DFT results

CH3CH2C(O)CHCHCHC adsorbate on Ru(0001) by rev-vdW-DF2 -> net charge of the adsorbed species by Bader analysis -1.06 e, change in work function due to adsorption of one adsorbate per 1.02 nm² -0.88 eV, highest adsorbate normal-mode frequency (harmonic approximation) 3053 1/cm
Mo(N(CH3)2)3 adsorbed on Mo(111) by rev-vdW-DF2 -> net charge of the adsorbed species by Bader analysis -0.74 e, change in work function due to adsorption of one adsorbate per 1.55 nm² -0.56 eV, highest adsorbate normal-mode frequency (harmonic approximation) 3036 1/cm